Within HSE06, a Si dangling bond (backed by three C) with added OH near the interface of Al2O3 on 4H-SiC(0001) (0.9 Å into the 4H-SiC from interface 1, the Si face, (0001), of 4H-SiC against Al2O3) (remark: one site in one model; the site was built around H, so may be tight; a lower structure may be missing; the passivant also bonds to other atoms; its depth differs with its charge; not checked against measurements) is found to have a passivation reaction energy (negative if exothermic) exchanging atoms with O2 molecules and H2 molecules (Fermi level at mid-gap of 4H-SiC) of -4.47 eV and a ΔEr of passivation by H₂O releasing 1/2 H₂ (ΔEr < 0 exothermic), EF = midgap of 4H-SiC of -1.86 eV.